Calculated properties

Ba$_2$Ti$_6$O$_{13}$ (space group #12), Ba hopping between interstitial positions, ion charge: 2, path: the easiest | HSE06 on a learned potential's paths | activation barrier for hopping 2.47 eV
AgBiCr$_2$O$_8$ (space group #82), point defect $\mathrm{P_{Cr}}$, Wyckoff 2d, x = 0, y = 0.5, z = 0.75, chemical potentials from the competing phases the host would decompose into | r2SCAN with HSE06 band edges (remark: further charges may be stable; By its imaginary polar vibration the perfect crystal would distort at 0 K, and these numbers are for the undistorted form) | energy of defect formation with the Fermi level at the gap centre 0.95 eV